Computed values

formula; symmetry; system; method; result
Ga2AlN3; Imm2; -; PBE; "lattice parameter a 3.183 Å; b lattice parameter 9.548 Å; cell length c 4.495 Å; theoretical density 5.068 g/cm^3; mean nearest-neighbor separation 1.924 Å; shortest interatomic distance d_min 1.899 Å"
orthorhombic C3Nb2Ta; Immm; -; SevenNet-0 (machine-learned potential); heat of formation -0.6 eV atom⁻¹
orthorhombic copper diselenide; Pnnm; (100) surface, 7.5-Å-thick slab; PBE; work function 4.9 eV
hexagonal AgAsBa; P6_3/mmc; (11-20) surface, 6.8-Å-thick slab; r2SCAN; "mean nearest-neighbor separation 2.808 Å; vertical distance between the film's topmost and bottommost nuclei 4.795 Å; shortest interatomic distance d_min 2.544 Å"